Simulation summary

crystal  system  theory  remark  thermodynamic threshold energy at 0 K [eV]
gas-phase dissociative ionization e⁻ + Se(OEt)2 → Se(OEt) + OEt⁺ (rearranged) + 2 e⁻  -  CCSD(T)//ωB97X-D3(BJ)  not checked against measurements  8.83
gas-phase ion-pair dissociation e⁻ + TaHCl₄ → TaHCl₃⁺ + Cl⁻ + e⁻  -  ωB97M-V//ωB97X-D3(BJ)  not checked against measurements  7.73
EI fragmentation Hf(NCO)₂ + e⁻ → [NCO]⁺ + Hf(NCO) + 2e⁻ (gas phase)  -  B2GP-PLYP-D3(BJ)//ωB97X-D3(BJ)  not checked against measurements  17.27
gas-phase ion-pair formation e⁻ + c-C4H2F4 → C4H2F3⁺ (SMILES F[C]1C=CC1(F)F) + F⁻ + e⁻  parent molecule: 3,3,4,4-tetrafluorocyclobutene  B2GP-PLYP-D3(BJ)//ωB97X-D3(BJ)  not checked against measurements  9.32